First-principles data

Q: What does r2SCAN+rVV10 give for WMo₃SSe₇ (Pm, monoclinic)?
A: The lattice constant a is 5.694 Å, the lattice constant b is 3.288 Å and the lattice parameter c is 13.05 Å.